{"formula": "HfZr2N3 (hafnium zirconium nitride)", "sg": "I4/mmm", "case": "(001) slab, slab thickness = 20.4 Å", "xc": "DFT-PBEsol", "electronic density of states near the Fermi level (within about 0.2 eV) [states/eV per atom]": 0.331}
{"formula": "rock-salt scandium monosulfide", "sg": "Fm-3m", "case": "(110) slab, slab thickness = 5.5 Å", "xc": "DFT-PBEsol", "electronic density of states near the Fermi level (within about 0.2 eV) [states/eV per atom]": 0.596}
{"formula": "ScNbGa2Sb2 (scandium niobium gallium antimonide)", "sg": "Amm2", "case": "(010) slab, slab thickness = 5.9 Å", "xc": "DFT-PBEsol", "remark": "doubtful", "electronic density of states near the Fermi level (within about 0.2 eV) [states/eV per atom]": 0.640}
{"formula": "Cr2SbTe", "sg": "P-6m2", "xc": "DFT-PBEsol", "electronic density of states near the Fermi level (within about 0.2 eV) [states/eV per atom]": 0.578, "average v_F [10⁵ m/s]": 4.162, "spin polarization near E_F [%]": 29.12, "maximum local spin moment [Bohr magnetons]": 2.909}
{"formula": "gallium antimonide", "sg": "I-4m2", "case": "(100) slab, slab thickness = 13.9 Å", "xc": "DFT-PBEsol", "electronic density of states near the Fermi level (within about 0.2 eV) [states/eV per atom]": 0.440}
{"formula": "VWSi4 (vanadium tungsten silicide)", "sg": "Cmmm", "case": "(010) slab, slab thickness = 3.9 Å", "xc": "DFT-PBE", "electronic density of states near the Fermi level (within about 0.2 eV) [states/eV per atom]": 1.175}
{"formula": "intermetallic CuAl6", "sg": "C2/m", "case": "(100) slab, slab thickness = 11.2 Å", "xc": "DFT-PBEsol", "electronic density of states near the Fermi level (within about 0.2 eV) [states/eV per atom]": 0.399}
{"formula": "TaNbN", "sg": "P3m1", "xc": "AM05", "electronic density of states near the Fermi level (within about 0.2 eV) [states/eV per atom]": 0.366, "average v_F [10⁵ m/s]": 6.610}
{"formula": "Pt3Se5S", "sg": "R3", "xc": "DFT (LDA)", "remark": "doubtful", "electronic density of states near the Fermi level (within about 0.2 eV) [states/eV per atom]": 0.224}
{"formula": "PdNi2", "sg": "P-3m1", "case": "(11-20) surface, 6.5 Å film", "xc": "DFT-PBEsol", "electronic density of states near the Fermi level (within about 0.2 eV) [states/eV per atom]": 1.766, "spin polarization near E_F [%]": -74.79, "maximum local spin moment [Bohr magnetons]": 0.863}
{"formula": "MgAg3", "sg": "I4/mmm", "case": "(100) surface, 10.2 Å film", "xc": "DFT-PBE", "electronic density of states near the Fermi level (within about 0.2 eV) [states/eV per atom]": 0.389}
{"formula": "HfZrSe4 (hafnium zirconium selenide)", "sg": "R-3m", "case": "(11-20) slab, slab thickness = 9.9 Å", "xc": "rev-vdW-DF2", "electronic density of states near the Fermi level (within about 0.2 eV) [states/eV per atom]": 0.157}
{"formula": "orthorhombic dicobalt phosphide", "case": "(010) slab, slab thickness = 3.5 Å", "xc": "DFT-PBEsol", "electronic density of states near the Fermi level (within about 0.2 eV) [states/eV per atom]": 1.754}
{"formula": "ZrTiSe3Te", "sg": "Pm", "case": "2D sheet, number of layers: 5", "xc": "PBE+D3(BJ)", "remark": "doubtful: differences from other cells or methods may come from unequal k-meshes, smearings or other settings", "electronic density of states near the Fermi level (within about 0.2 eV) [states/eV per atom]": 0.273}
{"formula": "rock-salt indium nitride", "case": "(001) slab, slab thickness = 4.7 Å", "xc": "DFT-PBE", "electronic density of states near the Fermi level (within about 0.2 eV) [states/eV per atom]": 0.103}
{"formula": "intermetallic TiMoAl6", "sg": "C2/m", "case": "(010) slab, slab thickness = 3.8 Å", "xc": "rev-vdW-DF2", "electronic density of states near the Fermi level (within about 0.2 eV) [states/eV per atom]": 1.105}
{"formula": "VFe", "sg": "Pm-3m", "case": "(110) surface, 8.0 Å film", "xc": "DFT (LDA)", "electronic density of states near the Fermi level (within about 0.2 eV) [states/eV per atom]": 1.165, "spin polarization near E_F [%]": 18.47, "maximum local spin moment [Bohr magnetons]": 0.295}
{"formula": "cadmium", "sg": "I4/mmm", "case": "(100) slab, slab thickness = 13.4 Å", "xc": "DFT (LDA)", "electronic density of states near the Fermi level (within about 0.2 eV) [states/eV per atom]": 0.339}
{"formula": "intermetallic CuSn4", "sg": "Ccce", "xc": "WC", "electronic density of states near the Fermi level (within about 0.2 eV) [states/eV per atom]": 0.434, "modulus of rigidity (Hill average) [GPa]": 18.72, "polycrystalline Young's modulus (Hill) [GPa]": 50.96, "Poisson's ratio (Voigt–Reuss–Hill average)": 0.361, "polycrystalline longitudinal sound velocity [km s⁻¹]": 3.392, "transverse acoustic velocity v_T in polycrystalline form [km s⁻¹]": 1.580}
{"formula": "Ta5NbN6 (tantalum niobium nitride)", "sg": "P-62m", "case": "(10-10) slab, slab thickness = 13.5 Å", "xc": "rev-vdW-DF2", "electronic density of states near the Fermi level (within about 0.2 eV) [states/eV per atom]": 0.300}
{"formula": "Ni2GeSi", "sg": "P21", "case": "(100) slab, slab thickness = 14.0 Å", "xc": "r2SCAN+rVV10", "electronic density of states near the Fermi level (within about 0.2 eV) [states/eV per atom]": 0.385}
{"formula": "intermetallic RuIrGaAl", "sg": "P4mm", "case": "(110) slab, slab thickness = 8.5 Å", "xc": "DFT-PBE", "electronic density of states near the Fermi level (within about 0.2 eV) [states/eV per atom]": 0.735}
{"formula": "AuGaSeTe", "sg": "R3m", "xc": "rVV10", "electronic density of states near the Fermi level (within about 0.2 eV) [states/eV per atom]": 0.202, "average v_F [10⁵ m/s]": 3.990}
{"formula": "Nb2WMo2", "sg": "R-3m", "case": "(0001) surface, 9.2 Å film", "xc": "DFT-r2SCAN", "electronic density of states near the Fermi level (within about 0.2 eV) [states/eV per atom]": 0.855}
{"formula": "intermetallic Fe3Co2Ni", "sg": "Cmmm", "xc": "DFT-PBE", "electronic density of states near the Fermi level (within about 0.2 eV) [states/eV per atom]": 0.989, "spin polarization near E_F [%]": -72.41, "maximum local spin moment [Bohr magnetons]": 2.738}
{"formula": "tungsten disilicide", "case": "(001) surface slab, roughly 8 Å in thickness, outermost Si sites occupied by As", "xc": "DFT-PBE", "electronic density of states near the Fermi level (within about 0.2 eV) [states/eV per atom]": 0.733}
{"formula": "WTiC2 (tungsten titanium carbide)", "case": "(11-20) surface slab, approx. thickness: 8 Å, orientation: {110} (parent cubic basis), substitution: Nb for outermost Ti", "xc": "DFT-PBEsol", "electronic density of states near the Fermi level (within about 0.2 eV) [states/eV per atom]": 0.560}
{"formula": "Ti3Ag", "sg": "P63/mmc", "case": "(0001) surface, 7.2 Å film", "xc": "DFT-PBEsol", "electronic density of states near the Fermi level (within about 0.2 eV) [states/eV per atom]": 1.851}
{"formula": "Pd2Au3Ag", "sg": "C2/m", "xc": "DFT (LDA)", "electronic density of states near the Fermi level (within about 0.2 eV) [states/eV per atom]": 0.341}
{"formula": "silver", "case": "(111) slab, slab thickness = 4.7 Å", "xc": "DFT-PBEsol", "remark": "doubtful", "electronic density of states near the Fermi level (within about 0.2 eV) [states/eV per atom]": 0.296}
{"formula": "Pd2GeSi", "sg": "P21", "case": "(100) slab, slab thickness = 9.9 Å", "xc": "PW91", "electronic density of states near the Fermi level (within about 0.2 eV) [states/eV per atom]": 0.341}
{"formula": "TiTaSi4 (titanium tantalum silicide)", "sg": "Amm2", "case": "(010) slab, slab thickness = 5.3 Å", "xc": "r2SCAN+SOC", "electronic density of states near the Fermi level (within about 0.2 eV) [states/eV per atom]": 0.584}